According to DFT-PBEsol, pyrite-type ruthenium(IV) oxide has an electronic DOS in a window of about ±0.4 eV centered on the Fermi energy of 0.489 states/eV per atom.
According to DFT (LDA), Al₂Ge₂Ni₇ [P6̄m2, No. 187] has an electronic DOS in a window of about ±0.4 eV centered on the Fermi energy of 0.514 states/eV per atom.
At the PW91 level, Co₂Si₃TaZr₂ [Cmc2₁, No. 36] ((001) biaxial strain, ε = -1.6%) shows an electronic DOS in a window of about ±0.4 eV centered on the Fermi energy of 0.646 states/eV per atom.
According to DFT-PBEsol, CN₂NbZr₂ [Cm, No. 8] (ordered, space group Cm, 67% unlike pairs) (remark: doubtful: the average over energy may be far from the value at the Fermi level itself, and can even change the other way) has an electronic DOS in a window of about ±0.4 eV centered on the Fermi energy of 0.477 states/eV per atom.